{"compound": "hafnon (HfO4Si)", "system": "point defect H_i, most favourable atomic arrangement for each defect charge", "method": "DFT-HSE06", "remark": "not checked against measurements", "lowest principal value of the elastic dipole tensor for q = -1, EF = E_VBM (positive = expansive) [eV]": -2.8, "middle eigenvalue of the elastic dipole tensor, charge state -1, EF at the valence band maximum (positive for lattice expansion) [eV]": 4.5, "maximum eigenvalue of the elastic dipole tensor Pij for q = -1 and EF = E_VBM (positive = expansive) [eV]": 13.6}
{"compound": "a-HfO2 with a surface OH coverage of 6.7 per nm²", "system": "reaction O-H* + HfCl4 → O-HfCl3* + HCl at a full inhibitor layer of bis(dimethylamino)dimethylsilane (bound by SiMe2(NMe2)2 + H* → SiC4H12N* + C2H7N; 1.7 per nm²), 10 Pa gas pressure, 1.19 nm² cell", "method": "transition-state theory on r2SCAN+rVV10", "remark": "not checked against measurements; one patch of a glass that a learned potential made; other bonds change too; with estimated vibrations", "log10 of the net rate per site in s⁻¹ at 150 °C, ignoring competing reactions": -4.2, "log10 of the net rate per site in s⁻¹ at 250 °C, ignoring competing reactions": -0.9, "log10 of the net rate per site in s⁻¹ at 350 °C, ignoring competing reactions": 1.3}
{"compound": "Ru(0001) with 1 ML of H in fcc sites", "system": "surface Ru atom (bonded to 2 H and 9 Ru, and to F of the adsorbate; level with the adsorbate-free surface's top heavy atom) beside reacted ClF3 (split into ClF2 (on Ru) and F (on Ru)), surface coverage 0.99 nm⁻²", "method": "r2SCAN on r2SCAN+rVV10 geometries", "remark": "other products may be lower", "Ru Bader charge (ground state) [e]": 0.35, "final-state Bader charge of Ru, including the core-hole charge [e]": 0.02}
{"compound": "vacancy-compensated Mg-doped wurtzite GaN (Mg on 6.25% of cation sites, vacancies on 2.08% of N sites)", "system": "fully relaxed, one Ga45Mg3N47 SQS, uniform switching through the layered hexagonal (P6_3/mmc) structure", "method": "DFT (LDA)", "remark": "not checked against measurements", "switching barrier Eb [meV per formula unit]": 416.0, "end-point energy difference of the switching path (final minus initial) at fixed dopant arrangement [meV per formula unit]": -0.1}